ScMoSnN (P6$_{3}$mc); PBEsol+DMFT; largest paramagnetic-state d-shell local moment at long times: 0.115 μB; max. instantaneous d moment: 1.740 μB; QP mass enhancement: 1.101
Sr$_{2}$Y$_{2}$AgAuSe$_{6}$ (Amm2); r2SCAN0; calculated energy band gap: 3.06 eV
Hf2Ge (I4/mcm), +3% shear strain between [001] and [110]; r²SCAN; D(E) averaged from about 0.2 eV below to about 0.2 eV above E$_{F}$: 0.327 states/eV per atom; strain energy: 6.410 meV atom⁻¹; σ$_{shear}$: 3.576 GPa
ordered In$_{0.5}$Al$_{0.5}$Ge (P4/mmm); BEEF-vdW (remark: doubtful: the cell is unstable against strain in DFT); elastic stiffness constant C$_{11}$: 28.13 GPa; elastic stiffness constant C$_{12}$: 54.02 GPa; elastic stiffness constant C$_{13}$: 28.96 GPa; elastic stiffness constant C$_{33}$: 42.32 GPa; elastic stiffness constant C$_{44}$: 14.75 GPa
PdNiO2 (R-3m); r²SCAN; wavenumber of the lowest-lying optical phonon at the Brillouin zone centre (negative if imaginary): 145.6 cm-1
NaSr$_{2}$AcTeSe$_{3}$ (Pm); r²SCAN; highest phonon frequency at q = 0 for the cell used in the calculation: 168.0 cm-1; mixing enthalpy with respect to P2/m NaSr$_{2}$AcTe$_{4}$ and P2/m NaSr$_{2}$AcSe$_{4}$: 3.985 meV atom⁻¹
Hf3NbCN3 (I4mm); r²SCAN; D(E) averaged from about 0.2 eV below to about 0.2 eV above E$_{F}$: 0.258 states/eV per atom
Ba$_{2}$Sn$_{3}$PbO$_{6}$ (P1); PBEsol; incompressibility: 37 GPa
In$_{5}$GaN$_{2}$P$_{2}$As$_{2}$ (P1); PBEsol; empirically predicted hardness H$_{V}$: 5.168 GPa; v$_{L}$ (polycrystal): 4.660 km/s; transverse wave speed c$_{T}$ in a polycrystalline solid: 2.449 km/s; Debye temperature from elastic constants: 293.6 K
LaFe2C2 (I4/mmm); revTPSS (remark: doubtful: it includes the strain energy of another functional's geometry); ΔE$_{f}$: -0.28 eV per atom
HfNbGe$_{2}$ (R$\bar{3}$m); BEEF-vdW; D(E) averaged from about 0.2 eV below to about 0.2 eV above E$_{F}$: 0.585 states/eV per atom; avg. Fermi velocity v$_{F}$: 3.902 10⁵ m/s
TiNiSi4 (P4/mmm), -0.8% biaxial strain in the (100) plane; PBEsol; electrical resistivity at 300 K: 15.0 μΩ-cm
GaAl$_{2}$B$_{2}$Sb$_{5}$ (R3m); PET-MAD-S 1.6 (machine-learned potential); elastic stiffness constant C$_{44}$: 34.28 GPa; Poisson's ratio from the Hill-averaged bulk and shear moduli: 0.246; empirically predicted hardness H$_{V}$: 5.842 GPa; v$_{L}$ (polycrystal): 4.750 km/s; transverse wave speed c$_{T}$ in a polycrystalline solid: 2.757 km/s; Debye temperature from elastic constants: 313.2 K
Zr$_{2}$PdNi$_{3}$Al$_{2}$ (P3m1); HSE06; D(E) averaged from about 0.2 eV below to about 0.2 eV above E$_{F}$: 0.533 states/eV per atom
wolframite-type gallium tantalate (P2/c), -1.2% biaxial strain in the (001) plane; MACE-MPA-0+D3(BJ) (machine-learned potential); strain energy: 3.466 meV atom⁻¹; average of the two in-plane principal stresses (tension taken as positive): -4.374 GPa
HgB$_{2}$Si$_{8}$N$_{8}$ (P$\bar{3}$m1); HISS; calculated energy band gap: 0.00 eV